At the r2SCAN meta-GGA level, a S substitutional on N (SN) (next to 6 Al) in cubic Al3GaN4 [Pm-3m] (1 in 16) (remark: doubtful) shows a net spin moment of the cell of 0.344 μB and a largest spin moment on one atom of 0.021 μB.
At the DFT (PBEsol) level, a (11-20)-oriented surface of CuPt-ordered InGaAs2 [R3m] (6.2 Å film) shows a surface energy of 0.61 J/m2.
At the DFT-LDA level, Ge3Si [Cm] shows a calculated band gap of 0.30 eV.
According to PET-OMAD-S (machine-learned potential), a neutral vacant C site (VC) (next to 3 Mo and 3 W) in hexagonal W2MoC3 [P-6m2] (24-atom cell, from the pure elements) has a formation energy of 2.15 eV.
According to DFT (PBEsol), an atomically thin sheet of W2MoTeS3Se2 (remark: doubtful) has an ionization energy of 5.06 eV.
At the DFT (PBEsol) level, orthorhombic K3Na2Cl5 [Immm] shows a static dielectric constant of 8.6.
At the Stillinger-Weber (force field) level, tetragonal Zn5S2Se2Te [I-4m2] shows a shear modulus (Hill average) of 30.49 GPa, a Young's modulus (Hill average) of 81.64 GPa, an elastic constant C11 of 143.5 GPa, an elastic constant C12 of 55.36 GPa, an elastic constant C13 of 65.05 GPa and an elastic constant C33 of 106.4 GPa.
According to DFT (PBE), a Si substitutional on Ga (SiGa) (site 1 of 2) in defect chalcopyrite CdGa2Se4 (under -0.5% of biaxial strain in the (001) plane, 10% Si) has a lattice constant a of 5.839 Å, a lattice constant c of 11.11 Å, a mean distance from the doped site to its 4 nearest neighbours of 2.333 Å and a change in volume per atom of 0.474 %.